First-principles data

The (100) surface of Ba2PbF6 (Immm) (4.3 Å film) was studied in r2SCAN, where its calculated minimum direct band gap equals 5.789 eV.

Within HISS, hexagonal AuCaAs (P6_3mc, no. 186) (remark: doubtful: the k-points may have missed a band edge, or a crossing of bands) is found to have a calculated minimum direct band gap of 0.312 eV.

Within HSE06, the tetragonal CdTl2GeS4(100) surface (I-42m, no. 121) (11.5 Å film) is found to have a calculated minimum direct band gap of 1.774 eV.

the orthorhombic rubidium triiodide(001) surface (Pnma, no. 62) (14.7 Å film) was studied in HSE06, where its calculated minimum direct band gap equals 2.940 eV.

Within HISS, rhombohedral Li2KAs (R-3m, no. 166) is found to have a calculated minimum direct band gap of 1.340 eV.

the monoclinic Zn5SSe2Te2(010) surface (Cm, no. 8) (4.1 Å film) was studied in r2SCAN, where its calculated minimum direct band gap equals 2.983 eV.

A (11-20) film of HgZn2S3 (about 8 Å thick (on the ordered crystal's own axes), with Se for the outermost S) was studied in HSE06, where its calculated minimum direct band gap equals 2.646 eV.

Within HSE06, the orthorhombic Pb3SeTe2(010) surface (Pmmn, no. 59) (6.4 Å film) is found to have a calculated minimum direct band gap of 1.668 eV.

the hexagonal InKO2(11-20) surface (P6_3/mmc, no. 194) (6.6 Å film) was studied in HSE06, where its calculated minimum direct band gap equals 3.332 eV.

Within HSE06, a slab cut parallel to the (100) plane of Al3YO6 (about 10 Å thick (on the ordered crystal's own axes), with Lu for the outermost Al) is found to have a calculated minimum direct band gap of 1.441 eV.

Within GW (G₀W₀@r²SCAN), the monoclinic SnK2Br4(100) surface (C2/m, no. 12) (12.4 Å film) is found to have a calculated minimum direct band gap of 5.281 eV.

the monoclinic SnCd2Cs2Te4(010) surface (C2/m, no. 12) (7.0 Å film) was studied in HSE06, where its calculated minimum direct band gap equals 1.380 eV.

A nanosheet of orthorhombic titanium(II) chloride (Fmm2, no. 42) (1 layer) was studied in rev-vdW-DF2, where its calculated minimum direct band gap equals 1.248 eV.

Within HSE06, the monoclinic BiSO3F(010) surface (P2_1/m, no. 11) (10.6 Å film) is found to have a calculated minimum direct band gap of 4.141 eV.

Within HSE06+D3, Na2PdCl6 (R-3) is found to have a calculated minimum direct band gap of 2.990 eV.

Within r2SCAN, the (10-10) surface of CdHgS2 (R-3m) (5.9 Å film) is found to have a calculated minimum direct band gap of 0.589 eV.

the rhombohedral TlLiKSb(11-20) surface (R3m, no. 160) (4.7 Å film) was studied in HSE06, where its calculated minimum direct band gap equals 1.342 eV.

Within N12-SX, the (001) surface of NaIBr3 (P-1) (16.1 Å film) is found to have a calculated minimum direct band gap of 2.753 eV.

Within HSE06, Cd4ZnS4Te (R3m) is found to have a calculated minimum direct band gap of 0.562 eV.

Within HISS, the (110) surface of Mg2SeTe (I-42d) (13.1 Å film) is found to have a calculated minimum direct band gap of 3.780 eV.

the cubic calcium fluorotitanate(001) surface (Fm-3m, no. 225) (12.3 Å film) was studied in GW (G₀W₀@PBEsol), where its calculated minimum direct band gap equals 10.02 eV.

Within sX-LDA, rhombohedral ZnCd4S4Se (R3m, no. 160) is found to have a calculated minimum direct band gap of 1.740 eV.

Within HISS, the (001) surface of ZnSiO3 (Pnma) (9.6 Å film) is found to have a calculated minimum direct band gap of 5.603 eV.

Within HSE06, the tetragonal germanium(101) surface (P4_2/mnm, no. 136) (9.7 Å film, hydrogen-capped) is found to have a calculated minimum direct band gap of 2.308 eV and an excess energy per unit surface area vs. the bulk and free H2 molecules of 0.229 J/m^2.